First-principles data

We ran PBEsol on cubic AlTa$_{3}$C (Pm$\bar{3}$m, cubic) and found that its density of states within about 0.2 eV of the Fermi level is 1.315 states/eV per atom, its shear modulus (Hill average) is 16.03 GPa, its Young's modulus (Hill average) is 46.97 GPa, its elastic constant C11 is 254.4 GPa, its elastic constant C12 is 204.3 GPa and its elastic constant C44 is 11.80 GPa.